First-principles data

With WC, we obtain for hexagonal NiSe [P63/mmc] (at 2.5 GPa) a density of electronic states g(E) within roughly 0.2 eV on either side of the Fermi level of 0.632 states/eV per atom and a Fermi velocity averaged over the Fermi surface of 4.166 10⁵ m/s.
Calculations on hexagonal Li2AuP [P63/mmc] (+1.2% isotropic strain within the (0001) plane) with DFT-PBEsol yield an ε_zz (z normal to the (0001) plane) of -0.393 %.